Simulation summary

amorphous-phase As₂Se₃, one NO molecule, at the transition state in the bottleneck of one simulation cell, centered 1.83 Å from the nearest atom of the unperturbed glass, shortest contact N···Se 2.56 Å by r2SCAN+rVV10 (remark: a learned potential made the glass; the search can miss sites where the gas takes an electron or reacts; a lower path may be missing) → guest harm. vib. freq. (highest, glass fixed) 1740 1/cm, 2nd highest harmonic frequency of the guest (host atoms fixed) 340 1/cm, harmonic vibrational frequency of the guest's 3rd highest mode with the glass atoms frozen 210 1/cm, guest harm. vib. freq. (4th highest, glass fixed) 140 1/cm, guest harm. vib. freq. (5th highest, glass fixed) 80 1/cm
amorphous-phase Hf₂Si₂O₅N₂, one He atom, at one cell's bottleneck, in a ring of 2 Hf, 2 Si, 1 N and 3 O atoms, centred 1.87 Å from the nearest atom of the undisturbed glass, closest contact He to O 2.06 Å, at the transition state by r2SCAN+rVV10 (remark: a learned potential made the glass) → guest harm. vib. freq. (highest, glass fixed) 760 1/cm, 2nd highest harmonic frequency of the guest (host atoms fixed) 590 1/cm
amorphous TiSi2O6, one CH4 molecule, at one cell's lowest site, centred 3.04 Å from the nearest atom of the undisturbed glass, closest contact H to O 2.56 Å, at rest by r2SCAN+rVV10 (remark: a learned potential made the glass) → guest harm. vib. freq. (7th highest, glass fixed) 1320 1/cm, guest harm. vib. freq. (8th highest, glass fixed) 1320 1/cm, guest harm. vib. freq. (9th highest, glass fixed) 1310 1/cm, guest harm. vib. freq. (10th highest, glass fixed) 250 1/cm, guest harm. vib. freq. (11th highest, glass fixed) 220 1/cm, guest harm. vib. freq. (12th highest, glass fixed) 190 1/cm
amorphous GeO2, one H2 molecule, at one cell's lowest site, centred 2.91 Å from the nearest atom of the undisturbed glass, closest contact H to O 2.69 Å, at rest by r2SCAN+rVV10 (remark: a learned potential made the glass) → guest harm. vib. freq. (highest, glass fixed) 4340 1/cm, 2nd highest harmonic frequency of the guest (host atoms fixed) 400 1/cm, harmonic vibrational frequency of the guest's 3rd highest mode with the glass atoms frozen 260 1/cm, guest harm. vib. freq. (4th highest, glass fixed) 200 1/cm, guest harm. vib. freq. (5th highest, glass fixed) 150 1/cm
Si₃₀B₈O₇₂ model of borosilicate glass with four B for every 15 Si, one CO2 molecule, at rest in the lowest-energy site of one cell, centered 2.8 Å from the nearest atom of the pristine glass, shortest contact C–O 2.84 Å by r2SCAN+rVV10 (remark: the glass is a bond-switching model) → guest harm. vib. freq. (highest, glass fixed) 2400 1/cm, 2nd highest harmonic frequency of the guest (host atoms fixed) 1350 1/cm, harmonic vibrational frequency of the guest's 3rd highest mode with the glass atoms frozen 640 1/cm, guest harm. vib. freq. (4th highest, glass fixed) 630 1/cm, guest harm. vib. freq. (5th highest, glass fixed) 130 1/cm, guest harm. vib. freq. (6th highest, glass fixed) 130 1/cm
amorphous ZrSiO4, one Ar atom, at one cell's lowest site, centred 2.42 Å from the nearest atom of the undisturbed glass, closest contact Ar to O 2.74 Å, at rest by r2SCAN+rVV10 (remark: a learned potential made the glass) → guest harm. vib. freq. (highest, glass fixed) 200 1/cm, 2nd highest harmonic frequency of the guest (host atoms fixed) 120 1/cm, harmonic vibrational frequency of the guest's 3rd highest mode with the glass atoms frozen 90 1/cm
amorphous-phase Zr₂Al₂O₇, one H2 molecule, at rest in the lowest-energy site of one cell, centered 2.26 Å from the nearest atom of the pristine glass, shortest contact H–O 2.01 Å by r2SCAN+rVV10 (remark: a learned potential made the glass; for the intact gas, which may also react with the glass) → guest harm. vib. freq. (highest, glass fixed) 4090 1/cm, 2nd highest harmonic frequency of the guest (host atoms fixed) 860 1/cm, harmonic vibrational frequency of the guest's 3rd highest mode with the glass atoms frozen 730 1/cm, guest harm. vib. freq. (4th highest, glass fixed) 660 1/cm, guest harm. vib. freq. (5th highest, glass fixed) 580 1/cm, guest harm. vib. freq. (6th highest, glass fixed) 460 1/cm
SiOₓ (amorphous, x = 1.75, cell formula Si₄₀O₇₀), one NH3 molecule, at one cell's bottleneck, in a ring of 7 Si and 6 O atoms, centred 2.39 Å from the nearest atom of the undisturbed glass, closest contact H to O 2.02 Å, at the transition state by r2SCAN+rVV10 (remark: the glass is a bond-switching model) → guest harm. vib. freq. (7th highest, glass fixed) 380 1/cm, guest harm. vib. freq. (8th highest, glass fixed) 360 1/cm, guest harm. vib. freq. (9th highest, glass fixed) 330 1/cm, guest harm. vib. freq. (10th highest, glass fixed) 260 1/cm, guest harm. vib. freq. (11th highest, glass fixed) 130 1/cm